DFT results

Calculations on LaCdTl (space group P-62m, hexagonal) with r2SCAN yield an E_form of -0.49 eV per atom.
Calculations on Sc4NCl6 (space group Pbam, orthorhombic) with r2SCAN+rVV10 yield an E_form of -2.31 eV per atom.
With r2SCAN, we obtain for BiInO3 (space group R3c, rhombohedral) an E_form of -1.54 eV per atom.
Calculations on LuPd2Au (space group I-4m2, tetragonal) with PBEsol yield an E_form of -0.84 eV per atom.